Computed values

With r²SCAN, we obtain for rhombohedral Hf1 Mg1 O6 Sc1 Ti1 [R3] (remark: the magnetic order is undecided) a max. atomic moment of 0.65 μB, a saturation magnetization of 0.10 T and a ferromagnetic stabilization energy relative to the lowest competing magnetic order of 1 meV per magnetic atom. With r²SCAN+U, we obtain for trigonal Lu2 Mn2 O5 [P-3m1] a max. atomic moment of 4.06 μB, a saturation magnetization of 0.00 T and a ferromagnetic stabilization energy relative to the lowest competing magnetic order of -101 meV per magnetic atom. With r²SCAN+U, we obtain for tetragonal Mg3 O8 V5 [P4_2/mmc] a max. atomic moment of 2.20 μB, a saturation magnetization of 0.00 T and a ferromagnetic stabilization energy relative to the lowest competing magnetic order of -245 meV per magnetic atom. With r²SCAN, we obtain for orthorhombic Ba3 O5 Ru1 [Pnma] a max. atomic moment of 1.88 μB, a saturation magnetization of 0.00 T and a ferromagnetic stabilization energy relative to the lowest competing magnetic order of -27 meV per magnetic atom. Calculations on hexagonal Fe3 Sc2 Si1 [P6_3/mmc] with GGA-PBEsol (remark: the magnetic order is undecided) yield a max. atomic moment of 1.45 μB, a saturation magnetization of 0.00 T, an absolute DOS spin polarization at EF of 0.00 % and a ferromagnetic stabilization energy relative to the lowest competing magnetic order of -3 meV per magnetic atom. Calculations on cubic Ga5 Li3 Mn8 [Pm-3m] with r²SCAN yield a max. atomic moment of 3.89 μB, a saturation magnetization of 0.00 T, an absolute DOS spin polarization at EF of 0.00 % and a ferromagnetic stabilization energy relative to the lowest competing magnetic order of -77 meV per magnetic atom. Calculations on GdNbSiN4 [Pna21] with r²SCAN (remark: the magnetic order is undecided) yield a max. atomic moment of 6.87 μB, a saturation magnetization of 0.00 T and a ferromagnetic stabilization energy relative to the lowest competing magnetic order of 0.0 meV per magnetic atom. Calculations on monoclinic Bi1 Ca2 N3 Sr1 [C2/m] with r²SCAN yield a max. atomic moment of 0.22 μB, a saturation magnetization of 0.00 T, an absolute DOS spin polarization at EF of 0.00 % and a ferromagnetic stabilization energy relative to the lowest competing magnetic order of -27 meV per magnetic atom.